Crystal, Space group, System, Functional, Remark, N adsorption energy (RPBE) [eV]
Y5Ir2, C2/c, -, RPBE, −1.65 eV on another face, -2.28
Al3Si, Pm-3m, (111) surface, RPBE, -, -1.18
monoclinic Ba4Sn2O, "P2_1/m, monoclinic", (1 1 0) surface plane, RPBE, -, 0.01
orthorhombic Ba2Rh5Sn4, "Fmmm, orthorhombic", (0 1 0) surface plane, RPBE, -, 0.62
orthorhombic La3Mg4Sn4, "Immm, orthorhombic", (1 2 1) surface plane, RPBE, -, -0.92
LiNi3Ga4, R-3m, -, RPBE, -, 0.82
rhombohedral TbHf2Co9, "R-3m, rhombohedral", (0001) surface plane, RPBE, -, -1.06
Li2Sr2Zn15, R-3m, -, RPBE, +0.40 eV on another face, 0.03
Ru3Os2ZnSi4, P4/mmm, -, RPBE, −0.64 eV on another face, -0.33
orthorhombic Sc4O, "Cmce, orthorhombic", (0 4 1) surface plane, RPBE, -, -3.28
monoclinic Mn6BP, "C2, monoclinic", (0 0 1) surface plane, RPBE, -, -0.88
epsilon-Hf3N2, -, (01-15) surface plane, RPBE, -, -2.67
β1-NiZn, -, (1 0 1) surface plane, RPBE, -, 0.92
Zr4GaN2, P63/mmc, -, RPBE, −2.08 eV on another face, -2.43
orthorhombic Rb2Au3, "Immm, orthorhombic", (0 0 1) surface plane, RPBE, relaxed again to a volume 12% larger than its try's, 2.41
tetragonal FeAlSi, "I4mm, tetragonal", (1 1 0) surface plane, RPBE, -, 0.15
B19 WIr, Pmma, -, RPBE, −0.96 eV on another face, -0.40
α-Ti, P63/mmc, (10-11) surface, RPBE, -, -3.47
tetragonal Fe3GaAl2, "P4/mmm, tetragonal", (1 1 0) surface plane, RPBE, -, -0.71
Sr2NiGe3, Fmmm, (111) surface, RPBE, -, 0.35
φ-Mn3Al10, -, (0001) surface plane, RPBE, -, -1.60
ZrMoSi, Pnma, -, RPBE, −2.18 eV on another face, -1.64
orthorhombic ScPd2, "Fddd, orthorhombic", (0 0 1) surface plane, RPBE, -, 0.65
Ti13Co8Al9, R3m, (10-11) surface, RPBE, -, -2.48